Calculated properties

NiCoSi₄(100) surface (Pmmn), 5.7 Å thick layer by DFT (LDA) → DOS near EF (about ±0.2 eV) 0.490 states/eV per atom
Ta₂CS, slab model of the (112̄0) surface, roughly 8 angstroms thick, using the ordered phase's crystallographic axes by DFT-PBEsol → DOS near EF (about ±0.2 eV) 0.486 states/eV per atom
L12 Pt₃Mn(111) surface (Pm3̄m), 4.5 Å thick layer by DFT-PBE → DOS near EF (about ±0.2 eV) 1.093 states/eV per atom, largest local magnetic moment (spin contribution) 3.935 μB
Ag₂W₃ (Fmmm) by AM05 → DOS near EF (about ±0.2 eV) 0.542 states/eV per atom
rock-salt hafnium(III) nitride(001) surface, 15.9 Å thick layer by DFT-r2SCAN → DOS near EF (about ±0.2 eV) 0.313 states/eV per atom
zirconium dodecaboride(001) surface (Fm3̄m), 7.4 Å thick layer by DFT-PBE → DOS near EF (about ±0.2 eV) 0.227 states/eV per atom
3R-NbS2 (R3m), sheet, 2 layers by rev-vdW-DF2 → DOS near EF (about ±0.2 eV) 0.921 states/eV per atom
ZnLi₂(112̄0) surface (R3m), 7.1 Å thick layer by PBE+D4 → DOS near EF (about ±0.2 eV) 0.402 states/eV per atom
niobium monophosphide(112̄0) surface (P6̄m2), 11.5 Å thick layer by DFT-r2SCAN → DOS near EF (about ±0.2 eV) 0.426 states/eV per atom
ScNbGa2, (110) film, about 8 Å thick, with Ti for the outermost Nb by DFT-PBEsol → DOS near EF (about ±0.2 eV) 0.932 states/eV per atom
CrMo₃N₄ (P3̄m1) by DFT-PBEsol → DOS near EF (about ±0.2 eV) 0.485 states/eV per atom, GH 233.6 GPa, isotropic Young's modulus in the Voigt–Reuss–Hill (VRH) scheme 581.3 GPa, C11 647.5 GPa, C12 217.3 GPa, C13 221.2 GPa
B27-titanium monoboride(001) surface, 6.8 Å thick layer by DFT-r2SCAN → DOS near EF (about ±0.2 eV) 0.684 states/eV per atom
dicopper antimonide(001) surface (P4/nmm), 12.3 Å thick layer by DFT-PBE → DOS near EF (about ±0.2 eV) 0.404 states/eV per atom
face-centered tetragonal indium metal by MS2 → DOS near EF (about ±0.2 eV) 0.467 states/eV per atom, average Fermi velocity 15.37 10⁵ m/s
MgPb (Pmma), (001) surface, 5.3 Å film by DFT-PBEsol → DOS near EF (about ±0.2 eV) 0.523 states/eV per atom
FeNi2Zn (Pmmm), (110) surface, 8.1 Å film by DFT-PBEsol → DOS near EF (about ±0.2 eV) 0.729 states/eV per atom, spin polarization around the Fermi energy -50.50 %, largest local magnetic moment (spin contribution) 2.833 μB
FeB-type TiSi (Pnma), (001) surface, 7.4 Å film by DFT (LDA) → DOS near EF (about ±0.2 eV) 1.026 states/eV per atom
NiPdSi₂(010) surface (Pmc2₁), 17.5 Å thick layer by DFT-PBE → DOS near EF (about ±0.2 eV) 0.406 states/eV per atom
Ru₅NbTi₄ (P4/m) by r2SCAN+rVV10 (remark: doubtful) → DOS near EF (about ±0.2 eV) 0.291 states/eV per atom
NiCo(101̄0) surface (R3̄m), 4.9 Å thick layer by AM05 → DOS near EF (about ±0.2 eV) 1.415 states/eV per atom, spin polarization around the Fermi energy -77.09 %, largest local magnetic moment (spin contribution) 1.846 μB
hcp elemental lead(0001) surface (P6₃/mmc), 14.6 Å thick layer by DFT-PBE → DOS near EF (about ±0.2 eV) 0.687 states/eV per atom
purple plague (gold dialuminide) by MS2 → DOS near EF (about ±0.2 eV) 0.300 states/eV per atom, average Fermi velocity 11.13 10⁵ m/s
ZrPtGe2 (Pmn21), (100) surface, 8.1 Å film by DFT-PBEsol → DOS near EF (about ±0.2 eV) 0.498 states/eV per atom
ordered Zr₁.₅Ti₀.₅N(010) surface (Amm2), 11.5 Å thick layer by DFT-PBE → DOS near EF (about ±0.2 eV) 0.843 states/eV per atom
VPBr (P6₃mc), free-standing 2D crystal, 4 layers thick by DFT (LDA) → DOS near EF (about ±0.2 eV) 1.006 states/eV per atom, spin polarization around the Fermi energy -5.42 %, largest local magnetic moment (spin contribution) 0.228 μB
Al₅Cu₄Fe(101) surface (P4/mmm), 5.7 Å thick layer by DFT-r2SCAN (remark: doubtful) → DOS near EF (about ±0.2 eV) 0.471 states/eV per atom
Ru2CoNi (Pmmm), (110) surface, 8.4 Å film by DFT-PBE → DOS near EF (about ±0.2 eV) 1.371 states/eV per atom, spin polarization around the Fermi energy -8.13 %, largest local magnetic moment (spin contribution) 1.293 μB
FeNi (P6̄m2) by r2SCAN+rVV10 → DOS near EF (about ±0.2 eV) 0.690 states/eV per atom, average Fermi velocity 3.915 10⁵ m/s, spin polarization around the Fermi energy -62.36 %, largest local magnetic moment (spin contribution) 2.736 μB [measured: Fe0.5Ni0.5 (alloy, Fm-3m): ordered moment 2.54 μB (single crystal, for Fe, 300 K, disordered, neutron scattering)]
L10 iron palladium(110) surface, 9.4 Å thick layer by DFT-PBEsol → DOS near EF (about ±0.2 eV) 0.884 states/eV per atom, spin polarization around the Fermi energy -59.65 %, largest local magnetic moment (spin contribution) 3.109 μB
delta′-niobium(III) nitride(101̄0) surface, 7.7 Å thick layer by DFT-PBEsol → DOS near EF (about ±0.2 eV) 0.491 states/eV per atom
Pd2SeTe (P-6m2), (11-20) surface, 4.1 Å film by DFT (LDA) → DOS near EF (about ±0.2 eV) 1.199 states/eV per atom
auricupride (Cu₃Au), (111)-oriented surface, 8.6 Å thick layer by PW91 → DOS near EF (about ±0.2 eV) 0.300 states/eV per atom